DFT results

formula  system  functional  remark  Al 2p3/2 CLS (ref. Al bonded to O and 2 C in gas-phase DMAI) [eV]  initial-state part of the Al 2p3/2 shift (relative to Al bonded to O and 2 C in gaseous AlMe2(OiPr)) [eV]  final-state effect on the Al 2p3/2 binding-energy shift with respect to Al bonded to O and 2 C in gaseous dimethylaluminum isopropoxide [eV]
bare w-ZnO(101̄0)  Al atom (in C4H10AlO; bonded to O and C, and to 2 O of the surface) of the adsorbed product of the step AlMe2(OiPr) → AlMe(OiPr)* + Me*, areal coverage of 0.75 per square nanometer  r2SCAN ΔSCF on r2SCAN+rVV10 geometries  not checked against measurements; the product may have lower forms  -0.52  0.84  -1.36